compound  case  method  remark  Fermi level, counted upwards from the conduction band minimum, at which the ion takes two electrons and parts into a neutral O vacancy and a distant ion (charge +1) [eV]
fluorine incorporated in place of oxygen in a low-density amorphous InGaZnO$_{4}$ network (mass density 5.24 g/cm³)  average over sites  DD-PBE0  a learned potential made the glass; not checked against measurements  -0.05